## wurtzite AlN, stress-free
GGA-PBEsol results
remark: the same calculation in r2SCAN+rVV10 missed its lab check
ε∞ perpendicular to c: 4.54
extraordinary component of the high-frequency dielectric tensor, E ∥ c: 4.77

## wurtzite Al₀.₇₅Sc₀.₂₅N with 8.33% In on the cation sublattice, zero pressure, one Al₃₂Sc₁₂In₄N₄₈ SQS
GGA-PBEsol results
remark: the same calculation in r2SCAN+rVV10 missed its lab check
ε∞ perpendicular to c: 5.40
extraordinary component of the high-frequency dielectric tensor, E ∥ c: 5.68